The Oᵢ–La_{Al} pair in corundum (aluminum(III) oxide) (charge -1, spin 1/2, about C1 symmetry, nucleus: O with 2 Al at 1.85 Å, 1 O at 1.87 Å and 1 La at 2.44 Å, part of the defect and with the most spin) was studied in r²SCAN on HSE06 geometries (remark: this charge is never the stable one; in a test radical the isotropic part was over 25% off the all-electron value), where its isotropic hyperfine interaction with the oxygen-17 nucleus equals -92.7 MHz and its ¹⁷O dipolar hyperfine coupling T (A∥ = a_iso + 2T) equals -87.1 MHz.
Within DD-PBE0 on HSE06 geometries, Fe on Ga's site next to In on Ga's site in β-Ga2O3 in C2/m (charge +1, spin 2, on the Ga site with 6 O at a mean 2.00 Å and the Ga site with 6 O at a mean 2.00 Å, about C1 symmetry, nucleus: O with 2 Ga at 1.84 Å and 1 Fe at 1.97 Å, 1.97 Å from the atom with the most spin) (remark: the ground state is unsure) is found to have an isotropic hyperfine interaction with the oxygen-17 nucleus of -24.3 MHz, a ¹⁷O dipolar hyperfine coupling T (A∥ = a_iso + 2T) of -3.11 MHz, a ¹⁷O NQCC of 6.02 MHz and a local spin population from Voronoi analysis of 0.139 electrons.
The Sc_{Hf}–Nb_{Hf} pair in monoclinic hafnium(IV) oxide (charge -1, spin 1/2, about C1 symmetry, nucleus: O with 1 Nb at 1.96 Å, 1 Hf at 2.10 Å and 1 Sc at 2.10 Å, 1.96 Å from the atom with the most spin) was studied in PBEsol on HSE06 geometries, where its isotropic hyperfine interaction with the oxygen-17 nucleus equals 4.29 MHz, its ¹⁷O dipolar hyperfine coupling T (A∥ = a_iso + 2T) equals -4.23 MHz, its ¹⁷O NQCC equals 1.62 MHz and its local spin population from Voronoi analysis equals 0.030 electrons.
The N_{O}–F_{O} pair in hafnium zirconate (HfZrO₄) in No. 7 (polar orthorhombic phase, Hf and Zr in alternate (001) planes, charge +1, spin 1/2, on the O site with 1 Hf and 2 Zr at a mean 2.11 Å and the O site with 2 Hf and 1 Zr at a mean 2.11 Å, about C1 symmetry, nucleus: O with 2 Hf at 2.14 to 2.23 Å and 2 Zr at 2.14 to 2.26 Å, 2.79 Å from the atom with the most spin) was studied in r²SCAN on HSE06 geometries (remark: this charge is never the stable one; in a test radical the isotropic part was over 25% off the all-electron value), where its isotropic hyperfine interaction with the oxygen-17 nucleus equals -11.9 MHz and its ¹⁷O dipolar hyperfine coupling T (A∥ = a_iso + 2T) equals -4.53 MHz.
Within PBEsol on HSE06 geometries, the V_{Ge}–Si_{Ge} pair in tetragonal germanium(IV) oxide (charge -2, spin 1, about C1 symmetry, nucleus: O with 3 Ge at 1.88 to 1.93 Å, 2.48 Å from the atom with the most spin) is found to have an isotropic hyperfine interaction with the oxygen-17 nucleus of -4.23 MHz, a ¹⁷O dipolar hyperfine coupling T (A∥ = a_iso + 2T) of -7.38 MHz, a ¹⁷O NQCC of 6.47 MHz and a local spin population from Voronoi analysis of 0.087 electrons.
Within DD-PBE0 on HSE06 geometries, the Ti_{Mg}–Sc_{Mg} pair in magnesium monoxide (MgO) (charge +1, spin 1, about C2v symmetry, nucleus: O with 6 Mg at 2.08 to 2.11 Å, 4.7 Å from the atom with the most spin, mean of 2 alike) is found to have an isotropic hyperfine interaction with the oxygen-17 nucleus of -0.40 MHz, a ¹⁷O dipolar hyperfine coupling T (A∥ = a_iso + 2T) of -0.14 MHz, a ¹⁷O NQCC of 0.19 MHz and a local spin population from Voronoi analysis of 0.001 electrons.
Within r²SCAN on HSE06 geometries, the Hf_{Zr}–Ge_{Zr} pair in m-zirconium(IV) oxide (charge +1, spin 1/2, about C1 symmetry, nucleus: O with 1 Ge at 1.89 Å and 2 Zr at 2.14 to 2.28 Å, 2.63 Å from the atom with the most spin) (remark: in a test radical the isotropic part was over 25% off the all-electron value) is found to have an isotropic hyperfine interaction with the oxygen-17 nucleus of -4.95 MHz and a ¹⁷O dipolar hyperfine coupling T (A∥ = a_iso + 2T) of -7.85 MHz.
An Ir_{Ti} center in rutile titanium(IV) oxide in No. 136 (charge +1, spin 1, about D2h symmetry, nucleus: O with 3 Ti at 1.94 to 1.97 Å, 4.08 Å from the atom with the most spin, mean of 8 alike) was studied in DD-PBE0 on HSE06 geometries, where its isotropic hyperfine interaction with the oxygen-17 nucleus equals -0.39 MHz, its ¹⁷O dipolar hyperfine coupling T (A∥ = a_iso + 2T) equals -0.48 MHz, its ¹⁷O NQCC equals 1.44 MHz and its local spin population from Voronoi analysis equals 0.005 electrons.
Within PBEsol on HSE06 geometries, Os on Ti's site in tetragonal SrTiO3 in I4/mcm (charge 0, spin 1, about C1 symmetry, nucleus: O with 1 Ti at 1.89 Å, 1 Os at 2.00 Å and 2 Sr at 2.69 to 2.70 Å, 2.0 Å from the atom with the most spin) (remark: some of the distortion may be the host's own) is found to have an isotropic hyperfine interaction with the oxygen-17 nucleus of 0.42 MHz, a ¹⁷O dipolar hyperfine coupling T (A∥ = a_iso + 2T) of -2.68 MHz, a ¹⁷O NQCC of -3.25 MHz and a local spin population from Voronoi analysis of 0.052 electrons.
The V_{O}–Hf_{La} pair in hexagonal lanthanum sesquioxide in No. 164 (charge -3, spin 1, on the O site with 4 La at a mean 2.39 Å, about Cs symmetry, nucleus: O with 1 Hf at 2.04 Å and 4 La at 2.36 to 3.16 Å, 4.58 Å from the atom with the most spin, mean of 2 alike) was studied in DD-PBE0 on HSE06 geometries (remark: the ground state is unsure), where its isotropic hyperfine interaction with the oxygen-17 nucleus equals -0.71 MHz, its ¹⁷O dipolar hyperfine coupling T (A∥ = a_iso + 2T) equals -1.26 MHz, its ¹⁷O NQCC equals -2.08 MHz and its local spin population from Voronoi analysis equals 0.039 electrons.
Ag on Zn's site next to Mg on Zn's site in wurtzite ZnO in P63mc (charge 0, spin 1/2, about C1 symmetry, nucleus: O with 3 Zn at 1.95 to 1.96 Å and 1 Ag at 2.23 Å, 2.23 Å from the atom with the most spin) was studied in r²SCAN on HSE06 geometries (remark: in a test radical the isotropic part was over 25% off the all-electron value), where its isotropic hyperfine interaction with the oxygen-17 nucleus equals -29.0 MHz and its ¹⁷O dipolar hyperfine coupling T (A∥ = a_iso + 2T) equals -19.5 MHz.
Within hybrid DFT (HSE06), the Oᵢ–Al_{Y} pair in cubic yttrium sesquioxide (charge +1, spin 1/2, on the Y site with 6 O at a mean 2.28 Å, about C1 symmetry, nucleus: O with 1 O at 1.44 Å and 3 Y at 2.24 to 2.37 Å, 3.42 Å from the atom with the most spin) (remark: this charge is never the stable one) is found to have an isotropic hyperfine interaction with the oxygen-17 nucleus of -2.45 MHz, a ¹⁷O dipolar hyperfine coupling T (A∥ = a_iso + 2T) of -7.10 MHz, a ¹⁷O NQCC of -18.0 MHz, a ηQ of 0.08, a local spin population from Voronoi analysis of 0.030 electrons and a site-projected net spin of p character (PAW sphere) of 0.025 electrons.